At the GGA-PBEsol level, AlGaS3 [C2/m, #12] (remark: doubtful) shows a conduction-band effective mass of 0.47 m_e.

According to GGA-PBE, the (11-20) facet of Ga4C3 [R-3m, #166] (8.4 Å thin film) has a CBM depth below vacuum of 4.0 eV.

At the GGA-PBEsol level, the (100) facet of NiPd [C2/m, #12] (4.3 Å thin film) shows an avg. NN distance rNN of 2.484 Å, a slab thickness between the outermost nuclei of 2.263 Å and a minimum distance between any two atoms of 2.402 Å.

According to DFT-LDA, the (001) facet of rocksalt AgBr [Fm-3m, #225] (8.8 Å thin film) (remark: doubtful: it includes the strain energy of another functional's geometry) has a surface energy of 0.3 J m-2.

At the TPSS level, ZrSnS3Se [P3m1] shows a calculated largest spacing between adjacent energy levels near the Fermi level of 0.773 eV and a calculated energy separation between the highest filled and lowest empty states of 0.773 eV.

At the PBE+D3(BJ) level, neutral H_i in Sn3ZrS8 [C2/m, #12] (24-atom supercell, elemental reference states) shows a defect formation enthalpy ΔHf of 0.1 eV.

According to GGA-PBE, Sb_Te (site 2 of 3) in ordered CdSe0.25Te0.75 [P3m1, #156] (8.33% Sb doping) has an a of 4.592 Å, a unit cell dimension c of 15.18 Å, a mean dopant-site bond length (CN = 4) of 2.800 Å and a relative change in mean atomic volume of -0.263 %.

At the GGA-PBEsol level, the (100) facet of PtTiSi2 [Pmn21, #31] (4.0 Å thin film) shows a work function of 4.7 eV.